Computed values

Calculations on the 8-formula-unit SrTiO₃ perovskite supercell with 2 Ba substituted for Sr and 2 Hf for Ti (one SQS supercell, zero stress, Cc symmetry, apc ≤ bpc ≤ cpc) with r2SCAN+rVV10 (remark: this method missed its lab check; the cell is polar, so this may be a frozen ferroelectric's response; omits the quantum motion that keeps real SrTiO3 non-polar) yield a soft-mode wavenumber along a of 162 1/cm, a frequency of the soft mode polarized along b of 162 1/cm, a frequency of the soft mode polarized along c of 88 1/cm, a soft-mode fraction of the ionic dielectric constant along a of 0.18, a fraction of the b-axis ionic permittivity due to the soft mode of 0.18 and a relative contribution of the soft mode to the lattice dielectric constant along c of 0.11.
With DFT-PBEsol, we obtain for perovskite-type BaZrO₃ co-doped on the Zr sublattice with 1 Sc and 1 Ta per 8 formula units (zero-stress geometry in P2/m, lowest-energy atomic arrangement found, axes chosen so that apc ≤ bpc ≤ cpc) (remark: the same calculation in r2SCAN+rVV10 missed its lab check; its symmetry isn't settled) a soft-mode wavenumber along a of 101 1/cm, a frequency of the soft mode polarized along b of 106 1/cm, a frequency of the soft mode polarized along c of 108 1/cm, a soft-mode fraction of the ionic dielectric constant along a of 0.11, a fraction of the b-axis ionic permittivity due to the soft mode of 0.49 and a relative contribution of the soft mode to the lattice dielectric constant along c of 0.36.